r²SCAN run on Ti5Si4 (titanium silicide) [Pnma, orthorhombic], (001) facet, outermost layer 4 Ti, subsurface Si finished: E_vac − EF = 3.38 eV
r²SCAN+rVV10 with HSE06 band edges run on CdInAsS [R3m, rhombohedral], sulfur vacancy defect, growth conditions giving the lowest defect formation energy finished: formation energy with the Fermi level at midgap = 1.30 eV
r²SCAN run on hexagonal Mn3Sn [P63/mmc], dilute Al solute (remark: it replaces Sn) finished: enthalpy of solution at saturation = 0.32 eV, solute relaxation volume = -7.8 Å³ per solute atom
r²SCAN run on Ca2RhAl3 [P63/mmc], (0001) surface, ending in half a plane of Rh over Ca finished: E_vac − EF = 2.26 eV
r²SCAN run on α-SnO [P4/nmm], Na on Sn's site next to a vacancy of O (remark: at or just beyond a band edge in HSE06) finished: (1+/1-) transition level above the valence band = 0.38 eV
r²SCAN run on monoclinic hafnium dioxide, oxygen vacancy defect finished: (2+/1+) double donor level above the valence band = 2.85 eV, (1+/0) donor level above the valence band = 3.30 eV, (0/1-) acceptor level above the valence band = 4.47 eV, (1-/2-) double acceptor level above the valence band = 4.76 eV
r²SCAN+rVV10 run on C4H5LiO2 [C2/c, monoclinic], (100) facet, outermost layer H, subsurface HC, from the bulk band edges finished: electron affinity = 1.61 eV
HSE run on SrGe7P12 [R-3, rhombohedral], (11-20) facet, outermost layer half a plane of SrGe, subsurface P, from the bulk band edges finished: electron affinity = 3.42 eV